Computed values

Within DD-RSH-CAM, P on S's site in wurtzite CdS in P63mc is found to have a shortest P–S separation, defect charge +4 of 2.07 angstrom, a distance of the P atom from the lattice site, charge +4 of 2.30 angstrom, a shortest P–S separation, defect charge +3 of 2.16 angstrom, a distance of the P atom from the lattice site, charge +3 of 2.23 angstrom, a shortest P–S separation, defect charge +1 of 2.19 angstrom and a distance of the P atom from the lattice site, charge +1 of 0.92 angstrom.